Calculated properties

When an N atom (bonded to 6 Ti at 2.08 to 2.25 Å; 2.8 Å from the defect's centre; 4.4 Å into the electrode from the electrode's other outer plane) at an N vacancy (4.4 Å into the electrode from the electrode's outer plane) in a stack of (010)-oriented monoclinic HfO2 between two (001)-oriented TiN electrodes with O added at an areal density of 7.5 nm⁻² is calculated with r²SCAN ΔSCF (remark: atoms' shifts narrowly missed their lab check; one small model of the interface), the N 1s chemical shift relative to the same atom in the absence of the defect is -0.05 eV. When the vacancy–Cu complex (V_As–Cu_Ga) in gallium(III) arsenide (GaAs) (charge +1, atom: Ga with 3 As at 2.39 to 2.40 Å, 3.0 Å from the defect) is calculated with r²SCAN ΔSCF (remark: such values missed their lab check, which had only other elements; one k-point can split like atoms by about 0.3 eV; less sure, as charge may have moved towards the hole), the EB(Ga 2p) − EB(Ga 2p, perfect crystal) is 0.80 eV and the screening contribution to the Ga 2p binding-energy shift with respect to the pristine crystal is -0.07 eV.